Computed values

crystal & space group & functional & result \\
\hline
Al$_{2}$Ge$_{2}$O$_{7}$ & C2/c, #15 & DFT-r2SCAN & average Bader charge of Al 2.59 e; average Bader charge of Ge 2.55 e; average Bader charge of O -1.47 e \\
La$_{2}$TcPt$_{3}$Si$_{4}$ & P-4m2, #115 & DFT-r2SCAN & average Bader charge of La 1.62 e; average Bader charge of Tc -0.44 e; average Bader charge of Pt -1.75 e; average Bader charge of Si 0.61 e \\
Ti3Ta2Mo & P-1 & DFT-r2SCAN & average Bader charge of Ti 0.85 e; average Bader charge of Ta -0.55 e; average Bader charge of Mo -1.47 e \\
Ti$_{3}$NiRh$_{2}$Ga$_{3}$ & P-62m, #189 & DFT-r2SCAN & average Bader charge of Ti 1.44 e; average Bader charge of Ni -0.86 e; average Bader charge of Rh -1.53 e; average Bader charge of Ga -0.14 e \\
La$_{4}$AgCu$_{6}$S$_{10}$ & P-1, #2 & DFT-r2SCAN & average Bader charge of Ag 0.48 e; average Bader charge of La 1.90 e; average Bader charge of Cu 0.49 e; average Bader charge of S -1.10 e \\
Hf$_{2}$CoAs$_{2}$ & P6$_{3}$/mmc, #194 & DFT-r2SCAN & average Bader charge of Hf 1.66 e; average Bader charge of Co -0.50 e; average Bader charge of As -1.42 e \\
HfRh & Pnma, #62 & DFT-r2SCAN & average Bader charge of Hf 1.63 e; average Bader charge of Rh -1.63 e \\
C$_{13}$H$_{14}$O$_{2}$S$_{2}$ & P-1, #2 & r2SCAN+rVV10 & average Bader charge of C 0.08 e; average Bader charge of H 0.07 e; average Bader charge of O -1.19 e; average Bader charge of S 0.19 e \\
SrCa2GeO & P4/mmm & DFT-r2SCAN & average Bader charge of Sr 1.33 e; average Bader charge of Ca 1.37 e; average Bader charge of Ge -2.51 e; average Bader charge of O -1.56 e \\
Rh$_{2}$SiAs & Pmn2$_{1}$, #31 & DFT-r2SCAN & average Bader charge of Rh -0.46 e; average Bader charge of Si 0.83 e; average Bader charge of As 0.08 e \\
Tl$_{2}$ScInI$_{6}$ & R3, #146 & r2SCAN+rVV10 & average Bader charge of Tl 0.63 e; average Bader charge of Sc 1.80 e; average Bader charge of In 0.66 e; average Bader charge of I -0.62 e \\
La$_{8}$CoIrPt$_{2}$ & P2/m, #10 & DFT-r2SCAN & average Bader charge of La 1.09 e; average Bader charge of Co -1.90 e; average Bader charge of Ir -2.38 e; average Bader charge of Pt -2.21 e \\
EuIrAl$_{4}$Si$_{2}$ & P4/mmm, #123 & DFT-r2SCAN & average Bader charge of Eu 1.30 e; average Bader charge of Ir -4.92 e; average Bader charge of Al 1.88 e; average Bader charge of Si -1.96 e \\
CrMnFe6 & R-3m & DFT-r2SCAN & average Bader charge of Cr 0.47 e; average Bader charge of Mn 0.29 e; average Bader charge of Fe -0.13 e \\
Rb$_{2}$ZnCoF$_{6}$ & Fm-3m, #225 & r2SCAN+U & average Bader charge of Rb 0.90 e; average Bader charge of Zn 1.52 e; average Bader charge of Co 1.54 e; average Bader charge of F -0.81 e \\
MoNiPt$_{2}$ & Pmmm, #47 & DFT-r2SCAN & average Bader charge of Mo 1.02 e; average Bader charge of Ni 0.20 e; average Bader charge of Pt -0.61 e \\
LaEu2Rh & Cmcm & DFT-r2SCAN & average Bader charge of La 0.53 e; average Bader charge of Eu 0.76 e; average Bader charge of Rh -2.06 e \\
YRh$_{3}$Si$_{7}$ & R-3c, #167 & DFT-r2SCAN & average Bader charge of Y 1.79 e; average Bader charge of Rh -1.25 e; average Bader charge of Si 0.28 e \\
MgZrZn$_{6}$ & Amm2, #38 & DFT-r2SCAN & average Bader charge of Mg 1.57 e; average Bader charge of Zr 1.28 e; average Bader charge of Zn -0.47 e \\
MnNi$_{2}$PdPt & P2$_{1}$/m, #11 & DFT-r2SCAN & average Bader charge of Mn 0.88 e; average Bader charge of Ni 0.12 e; average Bader charge of Pd -0.34 e; average Bader charge of Pt -0.78 e \\
K$_{3}$Pa$_{3}$PuTe$_{8}$ & R-3m, #166 & r2SCAN+rVV10 & average Bader charge of K 0.80 e; average Bader charge of Pa 1.82 e; average Bader charge of Pu 1.51 e; average Bader charge of Te -1.17 e \\
LiAsI$_{4}$ & C2/c, #15 & r2SCAN+rVV10 & average Bader charge of Li 0.90 e; average Bader charge of As 0.65 e; average Bader charge of I -0.39 e \\
Sr$_{5}$Te$_{4}$Se & I4/mmm, #139 & r2SCAN+rVV10 & average Bader charge of Sr 1.49 e; average Bader charge of Te -1.48 e; average Bader charge of Se -1.53 e \\
Y6Ge3TeSe2 & C2/m & r2SCAN+rVV10 & average Bader charge of Y 1.75 e; average Bader charge of Ge -2.06 e; average Bader charge of Te -1.39 e; average Bader charge of Se -1.47 e \\
CaMg$_{2}$Zn$_{6}$ & P6/mmm, #191 & DFT-r2SCAN & average Bader charge of Ca 1.30 e; average Bader charge of Mg 1.55 e; average Bader charge of Zn -0.74 e \\
Fr$_{4}$K$_{2}$BiSb & P-6m2, #187 & r2SCAN+rVV10 & average Bader charge of Fr 0.59 e; average Bader charge of K 0.71 e; average Bader charge of Bi -1.86 e; average Bader charge of Sb -1.91 e \\
YRhNpO$_{6}$ & P-31c, #163 & r2SCAN+U & average Bader charge of Y 2.33 e; average Bader charge of Rh 1.42 e; average Bader charge of Np 2.77 e; average Bader charge of O -1.09 e \\
SnNS & P2$_{1}$/c, #14 & r2SCAN+rVV10 & average Bader charge of Sn 1.07 e; average Bader charge of N -0.03 e; average Bader charge of S -1.04 e \\
Cs$_{3}$Gd(PO$_{4}$)$_{2}$ & P2$_{1}$, #4 & DFT-r2SCAN & average Bader charge of Cs 0.89 e; average Bader charge of Gd 2.24 e; average Bader charge of P 3.85 e; average Bader charge of O -1.58 e \\
Co$_{2}$Te$_{5}$ & C2/c, #15 & DFT-r2SCAN & average Bader charge of Co 0.17 e; average Bader charge of Te -0.07 e \\
Ba2Ag4SnSb3 & P-4m2 & r2SCAN+rVV10 & average Bader charge of Ba 1.31 e; average Bader charge of Ag -0.27 e; average Bader charge of Sn 0.02 e; average Bader charge of Sb -0.53 e \\
Ra$_{2}$YCr$_{3}$O$_{8}$ & P4/mmm, #123 & r2SCAN+U & average Bader charge of Ra 1.59 e; average Bader charge of Y 2.24 e; average Bader charge of Cr 1.80 e; average Bader charge of O -1.35 e \\